Task: estimate the r2SCAN meta-GGA result for GaZn3Pd3Ba3Si2 (space group Cm, #8).
Answer: heat of formation -0.5 eV per atom